formula & space group & system & functional & remark & result \\
\hline
monoclinic HfO$_2$ & - & silicon atom occupying a hafnium lattice site complexed with a tungsten atom occupying a hafnium lattice site, net spin 1 μB at charge +3 and 0 μB at charge +2 & hybrid DFT (HSE06) & the same atoms are lower as another defect; such values missed their lab check & effective vibrational energy ħΩ of the charge +3 state along the +3/+2 configuration coordinate 26 meV; Franck–Condon energy E$_{FC}$ in final charge state +2, from the ground-state geometry of initial charge state +3 1.50 eV; HR factor, q = +2, starting at the q = +3 geometry 43; effective vibrational energy ħΩ of the charge +2 state along the +3/+2 configuration coordinate 30 meV; luminescence band width at 0 K for capture of an electron by the defect with charge +3 0.60 eV \\
4H-SiC & P6$_3$mc & aluminum atom occupying a silicon lattice site complexed with an aluminum atom occupying a silicon lattice site, on the quasi-cubic site of Si and the quasi-cubic site of Si, net spin 2 μB at charge 0 and 1 μB at charge -1, in a metastable form at charge -1 & HISS & the spin is unsure; such values missed their lab check & effective vibrational energy ħΩ of the charge 0 state along the 0/-1 configuration coordinate 45 meV; Franck–Condon energy E$_{FC}$ in final charge state -1, from the ground-state geometry of initial charge state 0 0.38 eV; HR factor, q = -1, starting at the q = 0 geometry 4.9; effective vibrational energy ħΩ of the charge -1 state along the 0/-1 configuration coordinate 71 meV; luminescence band width at 0 K for capture of an electron by the defect with charge 0 0.47 eV \\
diamond cubic Si & - & substitutional carbon dopant complexed with a chromium interstitial, net spin 5 μB at charge +1 and 4 μB at charge 0, in a metastable form at charge +1 & DFT (r2SCAN) & the pair isn't bound at some charges; such values missed their lab check & effective vibrational energy ħΩ of the charge +1 state along the +1/0 configuration coordinate 23 meV; Franck–Condon energy E$_{FC}$ in final charge state 0, from the ground-state geometry of initial charge state +1 0.51 eV; HR factor, q = 0, starting at the q = +1 geometry 26; effective vibrational energy ħΩ of the charge 0 state along the +1/0 configuration coordinate 20 meV \\